First-principles data

According to r2SCAN+rVV10, H2 adsorbed on the β-Si3N4(0001) surface bearing 6.0 F and 6.0 NH groups per nm² (0.67 intact molecules per nm²) has a shortest adsorbate-surface H(ads)···F(surf) contact (non-bonded) of 2.59 Å and a maximum adsorption-induced H–H bond length change of 0.003 Å. According to scalar-relativistic LDA, the Ga–Te pair (neutral atoms, isolated) (state: lowest found, energy reference: free atoms) (remark: not checked against measurements) has an interaction energy ΔE_int at 0.3 Å of 9700.1 eV, an interaction energy ΔE_int at 0.35 Å of 6530.1 eV, an interaction energy ΔE_int at 0.45 Å of 3253.7 eV, an interaction energy ΔE_int at 0.5 Å of 2324.1 eV, an interaction energy ΔE_int at 0.6 Å of 1283.0 eV and an interaction energy ΔE_int at 0.7 Å of 761.9 eV. At the ωB97X-D3(BJ) level, gaseous TiMeF2 (name: difluoro(methyl)titanium) shows a R_Ti–C of 2.083 Å, a Ti–F distance (center to ligand) of 1.785 Å, a minimum C-Ti-F angle of 116 degrees, a largest angle subtended at Ti by C and F of 117 degrees and a θ(F–Ti–F) of 126 degrees. According to r2SCAN+rVV10, anatase TiO2 with 1 Be for Ti and 1 O vacancy in 8 formula units (lowest arrangement found, stress-free, space group P1) (remark: not checked against measurements) has an effective coordination number (ECN) of beryllium of 3.9, a maximum displacement of beryllium atoms from their ideal sites of 0.49 Å and a maximum displacement of oxygen atoms from their ideal sites of 1.26 Å. According to scalar-relativistic PBE0, the Ar–Tl pair (neutral atoms, isolated) (lowest state found, impact parameter b = 0, vs. Ecm) (remark: not checked against measurements; lacks spin-orbit coupling, which matters here) has a r_min(E = 1 eV) of 2.445 Å, a r_min(E = 3 eV) of 2.130 Å, a r_min(E = 10 eV) of 1.777 Å, a r_min(E = 30 eV) of 1.464 Å and a r_min(E = 100 eV) of 1.137 Å. At the r2SCAN-D4//ωB97X-D3(BJ) level, the gas-phase dissociative electron attachment e⁻ + V(OiPr) → V + OiPr⁻ (remark: not checked against measurements; a ground state's spin is unsure) shows a 0 K thermochemical limit for the reaction of 2.77 eV. According to GGA-PBEsol, Ge-doped t-Hf0.5Zr0.5O2 (P42/nmc) with 3.12% cation substitution and 3.12% of O sites vacant, the vacancies left uncompensated (no applied stress, one SQS realization with cell contents Zr16Hf15GeO62) (remark: not checked against measurements) has an ε∞ (mean) of 5.82. At the r2SCAN+rVV10 level, rs-Al0.75Sc0.25N with 25 cation% Ga (no applied stress, one SQS realization with cell contents Al24Sc12Ga12N48) shows an average volume per cation of 18.67 Å³. At the r²SCAN level, an O atom (bonded to 1 In, 1 Ga and 1 Zn; 1.62 Å from the defect) at interstitial H (charge -1; as a hydroxyl; nearest metals Ga at 2.3 Å, Zn at 2.6 Å, In at 2.8 Å, In at 2.8 Å and Zn at 2.9 Å) in amorphous InGaZnO4 of low density (5.53 g/cm³) (remark: not checked against measurements; a learned potential made the glass; it may ionize in a larger cell; metals trap two of the electrons, and in HSE06 such forms are almost never as stable as charge +1; includes a lasting rearrangement of the glass; without the cell's charged background, about 0.2 eV higher per unit of positive charge; with the core hole its sign may differ) shows an O 1s XPS binding energy shift (initial-state approximation) referenced to the mean of all O sites in the defect-free film of -0.17 eV and an O 1s BE shift (initial state only, same atom, defective minus pristine) of 0.12 eV. According to transition-state theory on optB88-vdW//r2SCAN+rVV10, the reaction [C2H5S]* + Ru(tmm)(CO)3 → [C2H5S]Ru(tmm)(CO)2* + CO (Ru(tmm)(CO)3 = tricarbonyl(trimethylenemethane)ruthenium) at a full inhibitor layer of ethanethiol (bound by EtSH → C2H5S* + ½ H2; 5.0 per nm²), less one molecule per cell, on bare TiN(100) (1.78 nm² cell, gas at 10 Pa) (remark: not checked against measurements; an unconfirmed saddle; with estimated vibrations) has an Arrhenius activation energy for reaction from the adsorbed state (250 °C) of 1.70 eV, a log10 k_fwd (k_fwd in s⁻¹, adsorbed reactant) at 250 °C of -3.3, a log10 of the backward rate constant (s⁻¹) at 250 °C of 10.9 and a log10 of the reactive sticking probability at 250 °C of -11.4. At the HSE06-D3(BJ)//r2SCAN+rVV10 level, the reaction O-H* + HfCl4 → O-HfCl3* + HCl at a full inhibitor layer of butanethiol (bound by BuSH + OH* → C4H9S* + H2O; 3.1 per nm²), less one molecule per cell, on amorphous Ta2O5 with 4.7 OH/nm² (simulation cell cross-section 1.27 nm²) (remark: not checked against measurements; one patch of a glass that a learned potential made; the slab has a lower form) shows a reaction energy to the adsorbed products, relative to the separated reactants of -1.22 eV. At the RPBE//r2SCAN+rVV10 level, the reaction AsH2C(CH3)3(g) → AsHC(CH3)3* + H* (dissociative adsorption) at the two atoms of one dimer (bare Si and bare Si) on (2×1)-reconstructed Si(001) slab with the remaining surface sites capped by Cl atoms (slab area 2.36 nm² per cell) (remark: r2SCAN+rVV10 missed its lab check on barriers) shows an E(TS) − E(adsorbed reactants) of 0.58 eV, an energy of the transition state with respect to the infinitely separated reactants of -0.06 eV and a reverse barrier of 1.19 eV. According to r2SCAN with HSE06 band edges, H_O in C-type Sc2O3 (remark: such peaks were too low in GaN; this method missed its lab check on levels) has an emission maximum assuming radiative hole capture by a center of charge 0 of 4.17 eV. According to GGA-PBEsol, m-phase HfO2 (P21/c) containing lutetium at 3.12% and niobium at 3.12% of all cations (no applied stress, one SQS realization with cell contents Hf30LuNbO64) has an average clamped static dielectric constant of 18.6, a minimum principal static dielectric constant (clamped, constant strain) of 15.2, a median principal value of the static relative permittivity tensor, constant strain of 19.3 and an ε_max^S (static, largest principal value) of 21.4. At the HSE06-D3(BJ)//r2SCAN+rVV10 level, the reaction C (adatom) + Ge (top layer) → C (top layer) + Ge (adatom) (an adatom's exchange into the top layer) on clean Ge(001)-2×1 (2.56 nm² cell) (remark: not checked against measurements) shows a reaction energy ΔE of -0.83 eV. According to rev-vdW-DF2//r2SCAN+rVV10, the reaction Sn* + 4 F* + 3 SiCl4(g) → Sn vacancy + SnFCl3(g) + 3 SiFCl3(g) at a top Sn atom (originally bonded to 6 F) on (001) surface of SnF4 (1.65 nm^2 surface supercell) (remark: r2SCAN+rVV10 missed its lab check on which materials etch) has a net reaction energy per atom removed of 0.69 eV.